- Cd4 O8 Si1 Sn1 in I-4, no. 82: r2SCAN+D3(BJ)-ATM total (electronic + ionic) dielectric constant 16.2
- Pb2 Se1 Sn2 Te3 in R3m, no. 160, under biaxial strain of -1% in the (0001) plane: PBEsol0 mean atomic volume 30.7 Å³/atom
- Be1 Cu2 Ge1 S2 Se2 in C2, no. 5: DFT-HSE06 mean atomic volume 18.8 Å³/atom
- As2 Fe3 Ni3 Sb1 in P-62m, no. 189: r2SCAN+rVV10 (remark: not the ground state) total magnetic moment per atom 0.94 μ_B/atom
- LaAlSi in P-6m2, on the lattice of LaAlGe: MS1 (remark: doubtful) mean Fermi speed 3.762 10⁵ m/s
- Bi1 Li2 O6 Ta1 in R3, no. 146, under biaxial strain of +0.5% in the (0001) plane: MACE-MPA-0 (machine-learned potential) mean atomic volume 11.7 Å³/atom
- C3 Hf2 Mo2 in I4/mmm, no. 139: BEEF-vdW (remark: doubtful: it includes the strain energy of another functional's geometry) E_form -0.50 eV/atom
- Au1 Ga1 Te2 in I-42d, no. 122: SOGGA11 (remark: without LO-TO splitting) highest Γ-point phonon frequency 193 1/cm
- As1 Li4 Na2 Sb1 in Pmm2, no. 25: TASK me* 0.80 m0
- Bi1 Cd2 Cl1 I2 Mg1 in Pm, no. 6: DFT-r2SCAN crystallographic density Dx 4.517 g/cm³, mean nearest-neighbour distance 2.737 Å, a-axis lattice constant 7.567 Å, b-axis lattice constant 4.640 Å, lattice parameter c 7.830 Å, β (conventional cell) 91.97 deg
- Ge1 N8 Si5 in F-43m, no. 216, uniaxial strain ε = -1.6% along [111]: r2SCAN+D3(BJ)-ATM calculated E_gap 3.88 eV
- Nb3 Ni2 Ta1 in Amm2, no. 38: DFT-r2SCAN mean atomic volume 15.4 Å³/atom
- Al2 Mo1 Rh1 Ru2 in P4mm, no. 99: revTPSS DOS within ~0.2 eV of EF 0.558 states/eV per atom
- Ag3 Pt2 in R-3m, no. 166: DFT-HSE06 calculated E_gap 0.00 eV
- Ge4 Mo1 Ni2 Zr1 in P4mm, no. 99: DFT-PBEsol total magnetic moment per atom 0.03 μ_B/atom
- Ca2 Hg1 Rh2 in Immm, no. 71: DFT-HSE06 E_form -0.49 eV/atom